Calculated properties

Within r²SCAN+rVV10//rev-vdW-DF2, the H adatom on Cp-covered Rh(111) (2.5 Cp nm⁻²) (1.57 nm² surface supercell) (remark: the same calculation in rev-vdW-DF2 missed its lab check on clean surfaces; the slab's lower magnetic state isn't used) is found to have a formation energy relative to H$_2$(g) of -0.57 eV. V_O defect in the interface region of Si$_4$O$_5$N$_2$ on Si(001) (site in the amorphous Si$_4$O$_5$N$_2$ film, 0.6 Å off interface 1, CN = 2 (Si)) was studied in HSE06 (remark: one site in one model; one charge is only metastable; this method missed its lab check; includes rebonding), where its mass-weighted displacement ΔQ between charge states 0 and -1 equals 11.4 amu^½ Å. Within r²SCAN+rVV10, the reaction AsH3(g) → AsH2* + H* (dissociative adsorption) at the two atoms of one dimer (bare Si and bare Si) on otherwise Cl-terminated Si(001)-(2×1) (surface cell area 2.36 nm²) is found to have a new As-Si bond length in the product of 2.38 angstrom and a new H-Si bond length in the product of 1.49 angstrom. the fcc Ir(111) / 1 atomic plane of bcc Ta(110) / fcc Ir(111) junction (listed from the bottom up, matched at 6:5:6 surface cells, strained by up to 0.9%, each crystal's close-packed rows turned from the last one's by 19° then 19°, the two leads aligned) was studied in r²SCAN (remark: an idealized interface), where its interlayer separation d (lower Ir/Ta) equals 2.28 angstrom and its d$_{min}$(Ir–Ta) between the lower Ir and the Ta equals 2.54 angstrom. Within B2GP-PLYP-D3(BJ)//ωB97X-D3(BJ), the gas-phase dissociation NbOF3 → NbOF2 + F (remark: not checked against measurements) is found to have a dissociation energy at 0 K of 6.22 eV. wurtzite AlN with Mg on 16.7% of the cation sites and Ta on 8.33% of the cation sites ((0001) film at +2% biaxial strain, one quasi-random Al36Mg8Ta4N48 cell) was studied in r²SCAN+rVV10 (remark: this method missed its lab check), where its ε$_{xx}$^∞ (x ⊥ c) equals 4.61 and its ion-clamped dielectric constant parallel to c equals 4.86. Vacancy-mediated Al diffusion in hexagonal hafnium [P6$_3$/mmc, hexagonal] (Hf-site substitutional–vacancy pair, vacancy also on the Hf site) was studied in RPBE on r²SCAN geometries (remark: the same calculation in r2SCAN missed its lab check on differences between solutes), where its diffusion activation energy at the equilibrium vacancy concentration equals 3.24 eV and its extrinsic diffusion activation energy (fixed vacancy concentration) equals 1.00 eV. an O vacancy in amorphous Ga-Zn oxide (Ga:Zn = 2:1) (168-atom sample no. 6, Fermi level at the conduction band minimum, against ½O2) was studied in r²SCAN (remark: a learned potential made the glass; not checked against measurements), where its E$_f$ + E$_m$ (lowest formation energy, long-range migration barrier), q = +2 equals 4.70 eV.